Calculated properties

| Formula | Symmetry | Case | Functional | Remark | Energy of substitution [eV] |
|---|---|---|---|---|---|
| 6R-tantalum disulphide | R3m, no. 160 | Pb_{Ta} (site 2 of 2), 1 in 8 | rVV10 | - | 4.6 |
| KTaO3 | Pm-3m | Y substituting for Ta, 1 in 7 | PET-OMat-S (machine-learned potential) | - | 3.0 |
| C15 NbCr2 | - | Sb_{Cr}, 1 in 16 | BLYP | doubtful: it includes the strain energy of another functional's geometry | 0.7 |
| Hf2ZnSi (hafnium zinc silicide) | P-1, no. 2 | Ni_{Si}, 1 in 8 | HSE06 hybrid DFT | doubtful: it includes the strain energy of another functional's geometry | 1.9 |
| K2NaInP2 (potassium sodium indium phosphide) | C2/c, no. 15 | S_{P}, 1 in 8 | GGA-PBEsol | - | -0.6 |
| GaAl6NP6 | Cm, no. 8 | Mg_{Al} (site 2 of 6), 1 in 18 | PET-OMAD-S (machine-learned potential) | - | 1.1 |
| ramsdellite-type titanium(IV) oxide | - | H_{O} (site 2 of 2), 1 in 16 | HSE06 hybrid DFT | doubtful: it includes the strain energy of another functional's geometry | 4.1 |
| antimony sulphoiodide (SbSI) | C2/m, no. 12 | Se_{I}, 1 in 12 | rVV10 | - | 1.7 |
| Mg-Pt-Bi compound MgPt6Bi | P4/mmm, no. 123 | Co_{Pt} (next to 4 Mg and 8 Pt), 1 in 24 | r²SCAN+rVV10 | - | 0.3 |
| Ta4AlSi (tantalum aluminum silicide) | I422, no. 97 | W_{Ta}, 1 in 16 | r²SCAN+SOC | doubtful: it includes the strain energy of another functional's geometry | 0.7 |
| BaSi2 | P6/mmm | Au substituting for Si, 1 in 24 | r²SCAN+SOC | doubtful: the cells may differ in a second way, such as a distortion that only some of them made, so their differences needn't come from the stated change | -1.8 |
| V-Au compound V2Au3 | P4/nmm, no. 129 | In_{Au} (site 2 of 3), 1 in 24 | GGA-PBEsol | not the ground state; doubtful: the cells may be in different spin or electronic states, so their differences needn't come from the stated change | 0.3 |